Calculated properties

[DFT (r2SCAN)] Ti8Ir7Al15 (Imm2): calculated SOC-corrected band gap = 0.00 eV
[r2SCAN+rVV10] RbCeGaS4 (P2_1/m): me* = 39.00 m_e